DFT results

vdW-DF-C09 gives Ta2MoWS3Se5 [Cm, No. 8] (remark: doubtful: it includes the strain energy of another functional's geometry) an energy of mixing from Ta2Mo2S3Se5 and Ta2W2S3Se5 in the Cm structure of 0.098 meV/atom.